formula & symmetry & system & theory & remark & work function [eV] \\
\hline
Al$_{2}$Ru(0 0 1) surface & Fddd & 6.6 Å film & DFT-LDA & - & 4.50 \\
Al$_{4}$CuCo$_{3}$(1 1 0) surface & P2/m & 4.6 Å film & HSE06 hybrid DFT & doubtful & 4.55 \\
Nb$_{2}$TaV$_{2}$C$_{5}$(1 1 0) surface & C2/m & 11.6 Å film & r2SCAN meta-GGA & - & 4.20 \\
ZnPd$_{6}$Si(1 0 0) surface & I4/mmm & 6.1 Å film & r2SCAN+rVV10 & - & 5.09 \\
Pd$_{4}$ZrCa$_{3}$(1 1 0) surface & P4/mmm & 12.0 Å film & DFT (PBEsol) & - & 3.27 \\
Ga$_{2}$Rh$_{2}$Y(1 0 0) surface & P4/nmm & 4.2 Å film & r2SCAN+SOC & - & 4.14 \\
ZnCuIr$_{2}$(1 1 0) surface & P4mm & 7.7 Å film & DFT-LDA & - & 4.81 \\
W$_{5}$Nb$_{4}$(1 0 0) surface & I4/mmm & 4.8 Å film & DFT-LDA & - & 3.55 \\
IrFe$_{5}$(1 0 1) surface & P4/mmm & 10.7 Å film & r2SCAN+rVV10 & - & 4.19 \\
Ag$_{4}$AuPd(1 0 0) surface & C2/m & 17.0 Å film & v2-sregTM & - & 4.26 \\
Au$_{3}$Ti$_{2}$(1 0 0) surface & P4/nmm & 6.7 Å film & r2SCAN meta-GGA & doubtful & 4.12 \\
InPt$_{2}$Ba(11$\bar{2}$0) surface & R$\bar{3}$m & 4.6 Å film & DFT (PBEsol) & - & 3.85 \\
ULiN$_{2}$(0 0 1) surface & I4$_{1}$/amd & 11.0 Å film & PBEsol+SOC & doubtful & 1.94 \\
Cu$_{3}$Pt$_{4}$(1 0 0) surface & I4/mmm & 4.1 Å film & HISS & - & 4.86 \\
Pt8Ag & I4/mmm & (100) surface, 20.2 Å film & r2SCAN meta-GGA & - & 5.52 \\
AuPtW(1 0 1) surface & P4/nmm & 8.1 Å film & HSE06 hybrid DFT & - & 5.10 \\